When a surface Ta atom (bonded to 5 N, and to Cl of the adsorbate; 0.7 Å below the adsorbate-free surface's top heavy atom) beside reacted MoOCl4 (split into Cl4Mo (on N and Ta) and O (on Ta)) on TaN(100) (cubic, clean, distorted) (surface coverage 0.65 nm⁻²) is calculated with RPBE ΔSCF on r2SCAN+rVV10 geometries (remark: its lab check passed, but had no case like this; the thin slab distorts; the surface is metastable, as it has a lower form; the slab is probably too thin, so it may be 0.4 eV off; other products may be lower), the EB(Ta 4f7/2) − EB(substrate Ta 4f7/2) is -0.05 eV.